Relaxed structures from a DFT study of Mo substituting for Al at the Σ3 (112)[1-10] symmetric tilt grain boundary in CsCl-type IrAl

They can include metastable forms and reference structures, such as a clean host or a free molecule. Learned potentials proposed many of the starting structures, and made any amorphous part.

A periodic cell (Al79Ir80Mo), relaxed in r2SCAN with the first 24 atoms held:
160
Lattice="8.4672 5.1851 0 -8.4672 5.1851 0 0 0 24.7844" pbc="T T T"
Ir -2.117 1.778 0
Ir 2.117 1.778 0
Al -6.35 4.373 0
Al -2.117 4.373 0
Al 2.117 4.373 0
Al 6.35 4.373 0
Ir -2.117 6.963 0
Ir 2.117 6.963 0
Al 0 0.901 1.334
Al -4.234 6.087 1.334
Al 0 6.087 1.334
Al 4.234 6.087 1.334
Ir -4.233 3.48 1.367
Ir 0 3.48 1.367
Ir 4.233 3.48 1.367
Ir 0 8.665 1.367
Al 0 0.901 23.45
Ir -4.233 3.48 23.418
Ir 0 3.48 23.418
Ir 4.233 3.48 23.418
Al -4.234 6.087 23.45
Al 0 6.087 23.45
Al 4.234 6.087 23.45
Ir 0 8.665 23.418
Al -2.116 2.607 2.488
Al 2.116 2.608 2.491
Ir -6.351 5.208 2.52
Ir -2.117 5.208 2.516
Ir 2.118 5.208 2.52
Ir 6.35 5.212 2.515
Al -2.117 7.796 2.488
Al 2.118 7.793 2.49
Al -4.236 4.342 3.736
Al 0.002 4.343 3.736
Al 4.233 4.346 3.74
Al 0 9.531 3.74
Ir 0 1.748 3.773
Ir -4.236 6.933 3.769
Ir 0.003 6.933 3.769
Ir 4.234 6.932 3.774
Al -2.116 6.072 4.944
Ir -2.117 3.477 4.963
Ir 2.117 3.475 4.972
Al -6.353 6.067 4.96
Al 2.121 6.067 4.96
Al 6.351 6.069 4.963
Ir -2.116 8.678 4.953
Ir 2.117 8.661 4.971
Ir 0.003 0.021 6.192
Al -4.23 2.61 6.192
Al -0.002 2.61 6.192
Al 4.232 2.619 6.182
Ir -4.239 5.202 6.176
Ir 0.007 5.202 6.176
Ir 4.232 5.205 6.193
Al 0.003 7.804 6.182
Ir -2.115 6.955 7.342
Ir -2.115 1.746 7.412
Ir 2.114 1.748 7.411
Al -6.343 4.344 7.423
Al -2.116 4.339 7.379
Al 2.112 4.344 7.423
Al 6.352 4.346 7.415
Ir 2.123 6.933 7.411
Al 0.003 0.879 8.65
Ir -4.225 3.475 8.609
Ir -0.005 3.475 8.609
Ir 4.219 3.478 8.609
Al -4.24 6.07 8.602
Al 0.011 6.071 8.602
Al 4.234 6.064 8.65
Ir 0.019 8.664 8.608
Ir -2.114 5.265 9.732
Al -2.115 7.829 9.837
Al -2.116 2.647 9.928
Al 2.113 2.6 9.912
Ir -6.336 5.194 9.871
Ir 2.106 5.194 9.872
Ir 6.353 5.194 9.863
Al 2.123 7.786 9.91
Ir -0.015 1.718 11.027
Ir -4.157 6.873 10.999
Ir -0.075 6.874 10.998
Ir 4.249 6.903 11.027
Al -4.192 4.283 11.057
Al -0.038 4.283 11.056
Al 4.218 4.286 11.057
Al 0.018 9.471 11.056
Mo -2.112 5.8 12.331
Ir 2.062 3.419 12.389
Al 6.351 5.925 12.401
Al -6.343 6.007 12.4
Al 2.113 6.007 12.4
Ir -2.119 8.552 12.381
Ir 2.169 8.605 12.386
Ir -2.119 3.292 12.591
Al -4.246 4.234 13.742
Al 0.014 4.234 13.742
Al 4.215 4.237 13.732
Al 0.021 9.423 13.732
Ir 0.003 1.64 13.778
Ir -4.158 6.832 13.763
Ir -0.073 6.832 13.765
Ir 4.232 6.824 13.778
Al 2.124 2.548 14.873
Ir -6.336 5.142 14.931
Ir 2.105 5.143 14.931
Ir 6.352 5.118 14.936
Al -2.116 7.748 14.919
Al 2.112 7.734 14.873
Al -2.116 2.519 14.965
Ir -2.116 5.136 14.98
Al 0.007 0.82 16.151
Ir -4.235 3.417 16.191
Ir 0.004 3.417 16.191
Ir 4.224 3.419 16.175
Al -4.235 6.008 16.16
Al 0.004 6.008 16.16
Al 4.229 6.004 16.15
Ir 0.013 8.604 16.176
Ir -2.116 1.689 17.396
Ir 2.119 1.701 17.38
Al -6.347 4.297 17.368
Al -2.116 4.284 17.394
Al 2.116 4.297 17.368
Al 6.351 4.288 17.369
Ir -2.116 6.884 17.393
Ir 2.117 6.886 17.379
Al 0.003 2.569 18.601
Ir -4.235 5.164 18.605
Ir 0.003 5.164 18.605
Ir 4.233 5.161 18.597
Al -4.234 7.757 18.597
Al 0.002 7.757 18.597
Al 4.232 7.755 18.601
Ir 0.002 10.346 18.597
Ir -2.117 3.443 19.822
Ir 2.117 3.445 19.816
Al -6.351 6.035 19.825
Al -2.117 6.034 19.831
Al 2.118 6.035 19.825
Al 6.351 6.03 19.833
Ir -2.117 8.63 19.816
Ir 2.117 8.63 19.815
Ir 0.001 1.723 21.014
Al -4.235 4.32 21.046
Al 0.001 4.321 21.046
Al 4.233 4.32 21.044
Ir -4.234 6.91 21.013
Ir 0 6.91 21.013
Ir 4.233 6.908 21.013
Al 0 9.505 21.044
Al -2.117 2.594 22.297
Al 2.117 2.595 22.295
Ir -6.35 5.195 22.265
Ir -2.117 5.196 22.267
Ir 2.117 5.196 22.265
Ir 6.35 5.194 22.266
Al -2.117 7.779 22.296
Al 2.117 7.78 22.295

A periodic cell (Al79Ir80Mo), relaxed in r2SCAN with the first 24 atoms held:
160
Lattice="8.4672 5.1851 0 -8.4672 5.1851 0 0 0 24.7844" pbc="T T T"
Ir -2.117 1.778 0
Ir 2.117 1.778 0
Al -6.35 4.373 0
Al -2.117 4.373 0
Al 2.117 4.373 0
Al 6.35 4.373 0
Ir -2.117 6.963 0
Ir 2.117 6.963 0
Al 0 0.901 1.334
Al -4.234 6.087 1.334
Al 0 6.087 1.334
Al 4.234 6.087 1.334
Ir -4.233 3.48 1.367
Ir 0 3.48 1.367
Ir 4.233 3.48 1.367
Ir 0 8.665 1.367
Al 0 0.901 23.45
Ir -4.233 3.48 23.418
Ir 0 3.48 23.418
Ir 4.233 3.48 23.418
Al -4.234 6.087 23.45
Al 0 6.087 23.45
Al 4.234 6.087 23.45
Ir 0 8.665 23.418
Al -2.117 2.608 2.491
Al 2.117 2.608 2.491
Ir -6.351 5.209 2.52
Ir -2.118 5.21 2.519
Ir 2.116 5.208 2.52
Ir 6.35 5.208 2.519
Al -2.118 7.793 2.491
Al 2.117 7.793 2.491
Al -4.234 4.345 3.742
Al -0.001 4.343 3.741
Al 4.233 4.343 3.74
Al -0.001 9.528 3.741
Ir 0 1.747 3.773
Ir -4.234 6.934 3.777
Ir -0.001 6.932 3.773
Ir 4.233 6.932 3.773
Ir -2.118 3.481 4.967
Ir 2.116 3.477 4.972
Al -6.349 6.067 4.963
Al -2.119 6.067 4.964
Al 2.116 6.067 4.959
Al 6.351 6.068 4.959
Ir -2.118 8.662 4.972
Ir 2.117 8.665 4.968
Ir 0.002 0.02 6.187
Al -4.233 2.616 6.19
Al 0.001 2.615 6.189
Al 4.233 2.617 6.206
Ir -4.234 5.207 6.191
Ir -0.002 5.205 6.187
Ir 4.233 5.205 6.184
Al -0.002 7.799 6.189
Ir 2.117 1.748 7.414
Ir -2.11 1.755 7.395
Al -6.35 4.343 7.419
Al -2.118 4.344 7.419
Al 2.118 4.345 7.415
Al 6.35 4.344 7.415
Ir -2.116 6.933 7.414
Ir 2.111 6.94 7.395
Al 0.013 0.883 8.634
Ir -4.233 3.485 8.605
Ir 0.001 3.477 8.605
Ir 4.234 3.499 8.626
Al -4.234 6.073 8.643
Al -0.01 6.067 8.634
Al 4.234 6.067 8.616
Ir 0 8.661 8.605
Ir 2.1 5.208 9.837
Ir 6.37 5.21 9.834
Al -2.109 2.615 9.882
Al 2.122 2.617 9.901
Ir -6.348 5.186 9.862
Ir -2.119 5.19 9.863
Al -2.123 7.805 9.907
Al 2.11 7.798 9.883
Ir -0.002 1.724 11.015
Ir -4.238 6.92 11.016
Ir 0.002 6.908 11.015
Ir 4.236 6.919 10.97
Al -4.233 4.317 11.061
Al -0.019 4.307 11.059
Al 0.019 9.491 11.059
Mo 4.237 4.369 11.26
Ir -2.131 3.402 12.387
Ir 1.991 3.363 12.413
Al -6.343 5.978 12.4
Al -2.123 5.982 12.4
Al 2.08 5.978 12.404
Al 6.391 5.979 12.404
Ir -1.989 8.552 12.423
Ir 2.126 8.585 12.388
Al -4.232 4.23 13.727
Al -0.019 4.251 13.736
Ir 4.236 6.809 13.743
Al 0.023 9.437 13.737
Ir -0.01 1.666 13.77
Al 4.235 4.213 13.795
Ir -4.232 6.84 13.78
Ir 0.015 6.851 13.771
Al -2.121 2.541 14.884
Al 2.113 2.543 14.888
Ir -6.35 5.123 14.928
Ir -2.113 5.123 14.928
Ir 2.111 5.128 14.939
Ir 6.359 5.129 14.94
Al -2.109 7.728 14.889
Al 2.125 7.725 14.884
Al 0.002 0.82 16.147
Al -4.231 6 16.143
Al 0.002 6.004 16.147
Al 4.235 5.999 16.144
Ir -4.232 3.404 16.162
Ir 0.001 3.412 16.18
Ir 4.235 3.412 16.188
Ir 0.002 8.598 16.181
Ir -2.117 1.699 17.381
Ir 2.12 1.693 17.376
Al -6.35 4.289 17.363
Al -2.114 4.289 17.362
Al 2.116 4.291 17.368
Al 6.353 4.291 17.368
Ir -2.117 6.878 17.377
Ir 2.12 6.883 17.38
Al 0 2.568 18.593
Ir -4.233 5.155 18.588
Ir 0.001 5.161 18.595
Ir 4.234 5.16 18.597
Al -4.233 7.751 18.598
Al 0.002 7.753 18.593
Al 4.235 7.752 18.592
Ir 0.001 10.346 18.595
Ir -2.117 3.445 19.814
Ir 2.117 3.441 19.813
Al -6.35 6.031 19.821
Al -2.116 6.031 19.822
Al 2.118 6.032 19.822
Al 6.351 6.033 19.822
Ir -2.116 8.627 19.813
Ir 2.118 8.63 19.814
Ir 0 1.723 21.011
Al -4.233 4.318 21.041
Al 0 4.319 21.042
Al 4.233 4.319 21.041
Ir -4.233 6.905 21.009
Ir 0.001 6.908 21.01
Ir 4.234 6.908 21.011
Al 0.001 9.505 21.041
Al -2.116 2.594 22.293
Al 2.116 2.594 22.293
Ir -6.35 5.195 22.264
Ir -2.117 5.196 22.265
Ir 2.117 5.195 22.263
Ir 6.35 5.194 22.264
Al -2.117 7.779 22.293
Al 2.117 7.779 22.293

A periodic cell (Al79Ir80Mo), relaxed in r2SCAN with the first 24 atoms held:
160
Lattice="8.4672 5.1851 0 -8.4672 5.1851 0 0 0 24.7844" pbc="T T T"
Ir -2.117 1.778 0
Ir 2.117 1.778 0
Al -6.35 4.373 0
Al -2.117 4.373 0
Al 2.117 4.373 0
Al 6.35 4.373 0
Ir -2.117 6.963 0
Ir 2.117 6.963 0
Al 0 0.901 1.334
Al -4.234 6.087 1.334
Al 0 6.087 1.334
Al 4.234 6.087 1.334
Ir -4.233 3.48 1.367
Ir 0 3.48 1.367
Ir 4.233 3.48 1.367
Ir 0 8.665 1.367
Al 0 0.901 23.45
Ir -4.233 3.48 23.418
Ir 0 3.48 23.418
Ir 4.233 3.48 23.418
Al -4.234 6.087 23.45
Al 0 6.087 23.45
Al 4.234 6.087 23.45
Ir 0 8.665 23.418
Al -2.116 2.601 2.49
Al 2.117 2.601 2.49
Ir -6.351 5.202 2.52
Ir -2.117 5.202 2.522
Ir 2.117 5.202 2.52
Ir 6.35 5.202 2.519
Al -2.117 7.786 2.491
Al 2.117 7.786 2.49
Al -4.235 4.33 3.74
Al 0.001 4.33 3.74
Al 4.233 4.331 3.743
Al -0.001 9.516 3.743
Ir -0.001 1.734 3.774
Ir -4.234 6.92 3.774
Ir 0 6.92 3.774
Ir 4.234 6.918 3.774
Ir -2.117 3.457 4.969
Ir 2.116 3.459 4.971
Al -6.352 6.048 4.96
Al -2.117 6.049 4.959
Al 2.118 6.048 4.96
Al 6.351 6.047 4.963
Ir -2.117 8.648 4.971
Ir 2.116 8.643 4.971
Al -0.002 2.589 6.19
Ir -4.236 5.179 6.185
Ir 0.003 5.179 6.186
Ir 4.234 5.183 6.192
Al -4.234 7.776 6.19
Al 0.001 7.776 6.19
Al 4.236 7.774 6.189
Ir 0 10.368 6.191
Ir -2.116 1.723 7.411
Ir 2.111 1.723 7.407
Al -6.342 4.321 7.418
Al -2.116 4.311 7.413
Al 2.111 4.32 7.419
Al 6.351 4.311 7.426
Ir -2.117 6.898 7.412
Ir 2.124 6.908 7.407
Al 0.004 0.851 8.641
Ir -4.229 3.441 8.61
Ir -0.003 3.442 8.612
Ir 4.213 3.447 8.608
Al -4.247 6.019 8.619
Al 0.015 6.02 8.621
Al 4.233 6.034 8.642
Ir 0.023 8.634 8.608
Al -2.116 2.573 9.903
Al 2.097 2.579 9.895
Ir -2.12 5.129 9.873
Ir -6.363 5.156 9.871
Ir 2.133 5.155 9.872
Ir 6.355 5.17 9.87
Al 2.141 7.764 9.894
Mo -2.114 7.746 10.001
Ir -0.007 1.702 11.025
Ir -4.265 6.861 10.983
Ir 0.037 6.87 10.983
Ir 4.243 6.885 11.025
Al -4.248 4.267 11.072
Al 0.015 4.272 11.07
Al 4.225 4.283 11.086
Al 0.013 9.471 11.086
Ir -2.117 3.42 12.403
Ir 2.11 3.409 12.405
Al -6.359 5.991 12.411
Al -2.115 6.022 12.422
Al 2.128 5.991 12.41
Al 6.352 6.031 12.424
Ir 2.12 8.595 12.407
Ir -2.12 8.691 12.496
Al -4.237 4.288 13.737
Al 0.007 4.287 13.737
Ir 0.003 1.709 13.775
Al 4.236 4.292 13.754
Ir -4.234 6.889 13.765
Ir 0.004 6.889 13.764
Ir 4.234 6.895 13.776
Al -0.001 9.477 13.754
Al -2.115 2.59 14.901
Al 2.121 2.582 14.896
Ir -6.354 5.165 14.927
Ir -2.114 5.171 14.925
Ir 2.124 5.165 14.927
Al -2.115 7.771 14.905
Al 2.116 7.767 14.897
Ir 6.352 5.183 14.959
Al -4.232 6.042 16.142
Al 0.003 6.042 16.142
Al 0.002 0.859 16.153
Ir -4.233 3.455 16.18
Ir 0.003 3.455 16.181
Ir 4.236 3.45 16.187
Al 4.235 6.044 16.153
Ir 0.001 8.635 16.187
Ir -2.116 1.731 17.387
Ir 2.118 1.724 17.378
Al -6.35 4.321 17.368
Al -2.115 4.323 17.367
Al 2.119 4.321 17.368
Al 6.352 4.323 17.375
Ir -2.115 6.909 17.379
Ir 2.119 6.909 17.378
Ir 0.002 0.002 18.6
Al -4.233 2.595 18.596
Al 0.001 2.595 18.596
Al 4.235 2.593 18.597
Ir -4.233 5.187 18.596
Ir 0.002 5.187 18.596
Ir 4.234 5.187 18.6
Al 0 7.778 18.597
Ir -2.117 3.464 19.816
Ir 2.117 3.462 19.813
Al -6.349 6.051 19.824
Al -2.116 6.051 19.824
Al 2.117 6.051 19.824
Al 6.351 6.053 19.826
Ir -2.117 8.647 19.815
Ir 2.117 8.647 19.813
Ir 0.001 1.737 21.012
Al -4.234 4.333 21.043
Al 0 4.333 21.042
Al 4.233 4.332 21.044
Ir -4.234 6.921 21.012
Ir 0 6.921 21.012
Ir 4.233 6.922 21.013
Al 0 9.518 21.044
Al -2.116 2.603 22.293
Al 2.117 2.602 22.294
Ir -6.35 5.202 22.264
Ir -2.117 5.203 22.265
Ir 2.117 5.202 22.265
Ir 6.351 5.203 22.265
Al -2.117 7.787 22.294
Al 2.117 7.787 22.294

A periodic cell (Al79Ir80Mo, net moment 2.4 μB), relaxed in r2SCAN with the first 24 atoms held:
160
Lattice="8.4672 5.1851 0 -8.4672 5.1851 0 0 0 24.7844" pbc="T T T"
Ir -2.117 1.778 0
Ir 2.117 1.778 0
Al -6.35 4.373 0
Al -2.117 4.373 0
Al 2.117 4.373 0
Al 6.35 4.373 0
Ir -2.117 6.963 0
Ir 2.117 6.963 0
Al 0 0.901 1.334
Al -4.234 6.087 1.334
Al 0 6.087 1.334
Al 4.234 6.087 1.334
Ir -4.233 3.48 1.367
Ir 0 3.48 1.367
Ir 4.233 3.48 1.367
Ir 0 8.665 1.367
Al 0 0.901 23.45
Ir -4.233 3.48 23.418
Ir 0 3.48 23.418
Ir 4.233 3.48 23.418
Al -4.234 6.087 23.45
Al 0 6.087 23.45
Al 4.234 6.087 23.45
Ir 0 8.665 23.418
Al -2.117 2.612 2.491
Al 2.117 2.611 2.492
Ir -6.351 5.212 2.52
Ir -2.118 5.214 2.519
Ir 2.116 5.212 2.519
Ir 6.35 5.212 2.519
Al -2.118 7.796 2.492
Al 2.117 7.797 2.491
Al -0.001 4.349 3.741
Al 4.233 4.349 3.741
Al -4.234 4.352 3.741
Al -0.001 9.534 3.741
Ir 0.001 1.753 3.773
Ir -4.234 6.942 3.777
Ir -0.001 6.938 3.773
Ir 4.233 6.938 3.773
Ir -2.118 3.49 4.965
Ir 2.116 3.486 4.972
Al -6.348 6.076 4.965
Al -2.119 6.077 4.965
Al 2.116 6.076 4.959
Al 6.351 6.076 4.959
Ir -2.118 8.671 4.972
Ir 2.117 8.674 4.965
Ir 0.002 0.03 6.187
Al -4.233 2.627 6.188
Al 0.003 2.625 6.189
Al 4.234 2.628 6.208
Ir -4.233 5.221 6.189
Ir -0.002 5.215 6.187
Ir 4.234 5.214 6.187
Al -0.002 7.81 6.19
Ir -2.11 1.768 7.388
Ir 2.119 1.761 7.415
Al -6.35 4.355 7.418
Al -2.116 4.356 7.417
Al 2.121 4.355 7.418
Al 6.348 4.354 7.417
Ir -2.117 6.947 7.415
Ir 2.112 6.953 7.388
Al 0.014 0.898 8.634
Ir -4.232 3.506 8.595
Ir 0.003 3.489 8.606
Ir 4.235 3.508 8.642
Al -4.233 6.087 8.647
Al -0.011 6.083 8.634
Al 4.235 6.082 8.62
Ir -0.001 8.673 8.606
Ir 2.098 5.232 9.827
Ir 6.373 5.233 9.825
Al -2.103 2.632 9.876
Al 2.131 2.641 9.92
Ir -6.351 5.202 9.86
Ir -2.114 5.205 9.861
Al -2.131 7.828 9.924
Al 2.106 7.815 9.878
Ir 0 1.735 11.017
Ir -4.236 6.918 11.03
Ir 0.001 6.919 11.017
Ir 4.236 6.982 10.95
Al -4.233 4.343 11.059
Al -0.008 4.316 11.062
Al 0.009 9.5 11.062
Mo 4.237 4.419 11.278
Ir -2.123 3.401 12.39
Ir 1.996 3.355 12.447
Al -6.349 5.977 12.398
Al -2.116 5.98 12.398
Al 2.087 5.971 12.388
Al 6.385 5.971 12.389
Ir 2.116 8.585 12.391
Ir -1.994 8.541 12.454
Al -4.232 4.205 13.721
Al -0.021 4.243 13.739
Ir 4.236 6.766 13.721
Al 0.024 9.428 13.74
Ir -0.015 1.655 13.767
Al 4.236 4.181 13.818
Ir -4.232 6.825 13.775
Ir 0.02 6.839 13.768
Al -2.126 2.525 14.877
Al 2.111 2.525 14.897
Ir -6.347 5.111 14.927
Ir -2.116 5.111 14.927
Ir 2.111 5.112 14.94
Ir 6.36 5.113 14.942
Al -2.106 7.709 14.898
Al 2.13 7.709 14.877
Al 0.002 0.806 16.145
Al -4.231 5.984 16.143
Al 0.001 5.991 16.145
Al 4.235 5.984 16.14
Ir -4.232 3.387 16.154
Ir -0.002 3.399 16.181
Ir 4.235 3.392 16.198
Ir 0.005 8.585 16.181
Ir -2.118 1.684 17.376
Ir 2.119 1.679 17.378
Al -6.349 4.276 17.361
Al -2.115 4.276 17.361
Al 2.114 4.278 17.368
Al 6.355 4.278 17.368
Ir -2.116 6.865 17.379
Ir 2.121 6.869 17.375
Al -0.001 2.558 18.593
Ir -4.233 5.143 18.587
Ir 4.234 5.149 18.597
Ir 0.001 5.151 18.595
Al -4.233 7.739 18.603
Al 0.003 7.742 18.593
Al 4.235 7.74 18.589
Ir 0.001 10.336 18.595
Ir -2.118 3.435 19.811
Ir 2.116 3.433 19.813
Al -6.35 6.022 19.822
Al -2.116 6.022 19.822
Al 2.118 6.024 19.821
Al 6.351 6.024 19.821
Ir -2.116 8.618 19.813
Ir 2.118 8.619 19.811
Ir 0 1.717 21.011
Al -4.233 4.311 21.04
Al -0.001 4.313 21.041
Al 4.233 4.313 21.041
Ir -4.233 6.899 21.01
Ir 0.001 6.902 21.01
Ir 4.234 6.902 21.01
Al 0.001 9.498 21.041
Al -2.116 2.591 22.292
Al 2.116 2.591 22.293
Ir -6.35 5.191 22.262
Ir -2.117 5.191 22.263
Ir 2.117 5.191 22.262
Ir 6.35 5.191 22.263
Al -2.116 7.776 22.293
Al 2.117 7.776 22.292

A periodic cell (Al79Ir80Mo, net moment 2.3 μB), relaxed in r2SCAN with the first 24 atoms held:
160
Lattice="8.4672 5.1851 0 -8.4672 5.1851 0 0 0 24.7844" pbc="T T T"
Ir -2.117 1.778 0
Ir 2.117 1.778 0
Al -6.35 4.373 0
Al -2.117 4.373 0
Al 2.117 4.373 0
Al 6.35 4.373 0
Ir -2.117 6.963 0
Ir 2.117 6.963 0
Al 0 0.901 1.334
Al -4.234 6.087 1.334
Al 0 6.087 1.334
Al 4.234 6.087 1.334
Ir -4.233 3.48 1.367
Ir 0 3.48 1.367
Ir 4.233 3.48 1.367
Ir 0 8.665 1.367
Al 0 0.901 23.45
Ir -4.233 3.48 23.418
Ir 0 3.48 23.418
Ir 4.233 3.48 23.418
Al -4.234 6.087 23.45
Al 0 6.087 23.45
Al 4.234 6.087 23.45
Ir 0 8.665 23.418
Al -2.116 2.602 2.49
Al 2.116 2.602 2.49
Ir -6.351 5.203 2.52
Ir -2.117 5.202 2.52
Ir 2.117 5.203 2.52
Ir 6.35 5.203 2.519
Al -2.117 7.788 2.491
Al 2.117 7.787 2.49
Al -4.235 4.332 3.741
Al 0 4.333 3.741
Al 4.233 4.333 3.743
Al -0.001 9.518 3.743
Ir -0.001 1.736 3.773
Ir -4.235 6.922 3.773
Ir 0.001 6.921 3.773
Ir 4.234 6.921 3.774
Ir -2.117 3.46 4.969
Ir 2.115 3.461 4.97
Al -2.117 6.049 4.951
Al 6.35 6.05 4.963
Al -6.352 6.051 4.961
Al 2.118 6.05 4.961
Ir 2.117 8.646 4.97
Ir -2.117 8.651 4.968
Ir 0.001 0.002 6.19
Al -4.232 2.592 6.191
Al -0.001 2.593 6.191
Al 4.231 2.594 6.188
Ir -4.235 5.183 6.188
Ir 0.002 5.183 6.188
Ir 4.233 5.187 6.19
Al 0.002 7.779 6.189
Ir -2.116 1.73 7.405
Ir 2.113 1.725 7.408
Al -6.337 4.327 7.416
Al -2.116 4.316 7.417
Al 2.105 4.327 7.416
Al 6.351 4.314 7.431
Ir -2.116 6.9 7.39
Ir 2.122 6.91 7.409
Al 0.006 0.858 8.641
Ir -4.231 3.447 8.612
Ir 0 3.448 8.613
Ir 4.204 3.455 8.601
Al -4.235 6.035 8.64
Al 0.002 6.036 8.642
Al 4.231 6.041 8.641
Ir 0.032 8.641 8.601
Al -2.115 2.582 9.903
Al 2.103 2.579 9.897
Ir -2.118 5.125 9.882
Ir -6.361 5.157 9.871
Ir 2.13 5.158 9.871
Ir 6.354 5.21 9.863
Al 2.134 7.763 9.898
Mo -2.115 7.759 9.955
Ir -0.002 1.703 11.029
Ir -4.288 6.849 11.033
Ir 0.058 6.855 11.038
Ir 4.24 6.886 11.029
Al -4.247 4.265 11.07
Al 0.016 4.269 11.069
Al 4.245 4.269 11.068
Al -0.005 9.457 11.068
Ir -2.116 3.406 12.409
Ir 2.116 3.402 12.407
Al -6.374 5.981 12.413
Al -2.116 6.012 12.4
Al 2.146 5.981 12.413
Al 6.353 6.01 12.414
Ir 2.12 8.587 12.409
Ir -2.111 8.639 12.486
Al -4.233 4.283 13.735
Al 0.005 4.282 13.735
Al 4.237 4.285 13.745
Al 0.003 9.471 13.746
Ir 0.003 1.704 13.774
Ir -4.237 6.884 13.775
Ir 0.009 6.884 13.776
Ir 4.237 6.889 13.775
Al -2.114 2.584 14.901
Al 2.119 2.58 14.898
Ir -6.35 5.163 14.928
Ir -2.114 5.167 14.924
Ir 2.122 5.163 14.929
Ir 6.352 5.174 14.947
Al -2.114 7.762 14.911
Al 2.12 7.765 14.899
Al -4.231 6.037 16.148
Al 0.003 6.036 16.148
Al 0.002 0.853 16.151
Ir 4.236 3.447 16.185
Ir -4.232 3.45 16.18
Ir 0.003 3.45 16.18
Al 4.237 6.038 16.151
Ir 0.003 8.632 16.185
Ir -2.115 1.726 17.384
Ir 2.118 1.721 17.379
Al -6.349 4.318 17.369
Al -2.115 4.32 17.366
Al 2.119 4.317 17.369
Al 6.352 4.32 17.372
Ir -2.115 6.906 17.381
Ir 2.12 6.906 17.379
Al -4.232 2.592 18.596
Al 0.001 2.592 18.596
Ir -8.466 5.184 18.598
Ir -4.233 5.184 18.596
Ir 0.002 5.184 18.597
Ir 4.235 5.184 18.599
Al -4.233 7.776 18.597
Al 0.001 7.776 18.597
Ir -2.116 3.461 19.814
Ir 2.117 3.46 19.813
Al -6.349 6.049 19.824
Al -2.116 6.049 19.825
Al 2.118 6.049 19.825
Al 6.351 6.05 19.825
Ir -2.117 8.645 19.814
Ir 2.117 8.645 19.813
Ir 0.001 1.735 21.012
Al -4.233 4.331 21.043
Al 0 4.331 21.043
Al 4.234 4.331 21.044
Ir -4.234 6.92 21.012
Ir 0 6.92 21.012
Ir 4.234 6.92 21.012
Al 0 9.516 21.043
Al -2.116 2.602 22.293
Al 2.117 2.601 22.294
Ir -6.35 5.201 22.264
Ir -2.117 5.202 22.265
Ir 2.117 5.201 22.264
Ir 6.351 5.202 22.265
Al -2.117 7.786 22.294
Al 2.117 7.786 22.294
